Calculated properties

Within DFT (LDA), TaWSe4 in P-3m1 (-0.5% biaxial strain in the (0001) plane) is found to have a calculated energy band gap of 0.00 eV. YSc4N5 in Immm (+1.6% biaxial strain in the (001) plane) was studied in DFT (r2SCAN), where its unit-cell edge length a equals 3.293 Å, its lattice constant b equals 4.681 Å, its c-axis length equals 16.13 Å, its crystallographic density Dx equals 4.524 g cm⁻³, its mean distance to the closest neighbouring atom equals 2.274 Å and its shortest bond length from Sc to its first coordination sphere equals 2.251 Å. trigonal MoSeTe in P3m1 was studied in PBE+D3(BJ), where its volume per atom equals 21.9 Å3/atom. Au2ClI in Amm2 was studied in DFT (LDA), where its volume per atom equals 21.5 Å3/atom. trigonal Cd3Hg3Se2Te4 in P3m1 was studied in DFT (PBEsol) (remark: without LO-TO splitting), where its highest optical phonon frequency at Γ equals 176 cm^-1. Within PET-MAD-S 1.6 (machine-learned potential), trigonal MgHgSeTe in P3m1 (at the lattice parameters of CdHgSeTe) is found to have a lowest q = 0 optical phonon frequency ν_opt (minus sign if imaginary) of 30.09 cm^-1. orthorhombic Ba3Ti2SnO9 in Cmmm ((001) biaxial strain, ε = +2%) was studied in rigid-ion Morse (force field), where its E_strain equals 7.631 meV atom⁻¹ and its average of the two in-plane principal stresses (tension taken as positive) equals 4.471 GPa. Within DFT (LDA), tetragonal Pt4AgCuIn2 in P4/mmm ([110] axis strained uniaxially by -3%) is found to have a unit-cell edge length a of 3.973 Å, a c-axis length of 7.744 Å, a crystallographic density Dx of 16.06 g cm⁻³, a mean distance to the closest neighbouring atom of 2.736 Å, a shortest bond length from Pt to its first coordination sphere of 2.726 Å and a distance from Pt to its farthest first-shell neighbor of 2.853 Å. Y2ScAlO6 in P-6m2 was studied in AM05, where its calculated direct band gap equals 3.150 eV. Within DFT (PBEsol), orthorhombic Mo2IrCu in Pmm2 (at a pressure of 4 GPa) is found to have a volume per atom of 13.8 Å3/atom. Within PET-OMAD-S (machine-learned potential), trigonal Cs2PtGe2 in P-3m1 is found to have a lowest q = 0 optical phonon frequency ν_opt (minus sign if imaginary) of -25.39 cm^-1. Within DFT (PBE), trigonal IrRh2 in P-3m1 ((0001) biaxial strain, ε = -0.8%) is found to have a unit-cell edge length a of 2.697 Å, a c-axis length of 6.700 Å, a crystallographic density Dx of 15.66 g cm⁻³, a mean distance to the closest neighbouring atom of 2.697 Å, a shortest bond length from Ir to its first coordination sphere of 2.697 Å and a distance from Ir to its farthest first-shell neighbor of 2.716 Å.